First-principles data

Q: What does PET-OMat-S (machine-learned potential) give for F6 Na1 Ru1 (R-3, No. 148) (+0.5% biaxial strain in the (0001) plane) (remark: doubtful: it relaxed to a cell whose proportions differ from the given one's by over 8%; without LO-TO splitting)?
A: The ω_max(Γ) is 633 cm-1.

Task: estimate the GGA-PBEsol result for Mo3 N4 V1 (P-6m2, No. 187).
Answer: mean atomic volume 9 Å³ per atom